Simulation summary

Nb2VB6 (space group R-3m, #166) by RPBE (remark: doubtful: it includes the strain energy of another functional's geometry) -> mixing energy relative to NbB2 and VB2 in the P6/mmm structure 24.21 meV atom⁻¹
NbV2B6 (space group R-3m) by WC (remark: doubtful: it includes the strain energy of another functional's geometry) -> mixing energy relative to NbB2 and VB2 in the P6/mmm structure 35.68 meV atom⁻¹